## Hf2CoCu3Al2 in P3m1
GGA-PBEsol results
D(E) averaged from about 0.4 eV below to about 0.4 eV above E_F: 0.519 states/eV per atom

## Nb7V in I4/mmm, Zr_{V} defect, 1 in 4
BEEF-vdW results
D(E) averaged from about 0.4 eV below to about 0.4 eV above E_F: 1.512 states/eV per atom

## Ba2ZnAl2 in C2/m, Hg_{Zn} defect, 1 in 7
r2SCAN+SOC results
D(E) averaged from about 0.4 eV below to about 0.4 eV above E_F: 0.710 states/eV per atom

## Ag8As in I4/mmm
HSE06 hybrid DFT results
D(E) averaged from about 0.4 eV below to about 0.4 eV above E_F: 0.249 states/eV per atom

## WSn3S4Se4 in R3m, neutral V_{Sn} defect, 48-atom cell
MS-B86bl results
D(E) averaged from about 0.4 eV below to about 0.4 eV above E_F: 0.312 states/eV per atom

## Ta4W3 in I4/mmm, neutral V_{W} defect (next to 4 Ta and 4 W), 35-atom cell
HSE06 hybrid DFT results
D(E) averaged from about 0.4 eV below to about 0.4 eV above E_F: 0.749 states/eV per atom

## Sr2Ni4Ga3Sn in C222
BLYP results
D(E) averaged from about 0.4 eV below to about 0.4 eV above E_F: 0.592 states/eV per atom

## Nb3Ir4Zn in P4/mmm, Ni_{Ir} defect (next to 4 Ir and 8 Nb), 1 in 16
r2SCAN+rVV10 results
D(E) averaged from about 0.4 eV below to about 0.4 eV above E_F: 0.731 states/eV per atom